First-principles data

We ran r2SCAN-D4//ωB97X-D3(BJ) on the reactant complex of the gas-phase oxidative addition Rh(C2H4)Cp + HF → RhH(C2H4)CpF (spin-zero state) (remark: not checked against measurements) and found that its H$_{rel}$ (298 K, separated reactants as zero) is -32.6 kJ/mol. We ran PBE0-D3(BJ)//ωB97X-D3(BJ) on the pre-reaction complex of the gas-phase protolysis WBr₅ + CH₃SH → W(CH₃S)Br₄ + HBr (doublet) (remark: not checked against measurements; strong spin-orbit coupling is left out) and found that its H$_{rel}$ (298 K, separated reactants as zero) is -76.5 kJ/mol. When an intermediate of the gas-phase ligand exchange Ir(acac)(cod) + AlI3 → Ir(cod)I + Al(acac)I2 (singlet, with both the old and the new bonds; acac: acetylacetonate, cod: 1,5-cyclooctadiene) is calculated with PBE0-D3(BJ)//ωB97X-D3(BJ) (remark: not checked against measurements), the H$_{rel}$ (298 K, separated reactants as zero) is -139.2 kJ/mol. When the reactant complex of the gas-phase abstraction Ru(CH2CHCH2)2(cod) + CH3 → Ru(cyclo[CH2CH2CHCHCH2CHCHCH])(CH2CHCH2)2 + CH4 (doublet; cod: 1,5-cyclooctadiene) is calculated with PW6B95-D3(BJ)//ωB97X-D3(BJ) (remark: not checked against measurements), the H$_{rel}$ (298 K, separated reactants as zero) is -3.8 kJ/mol.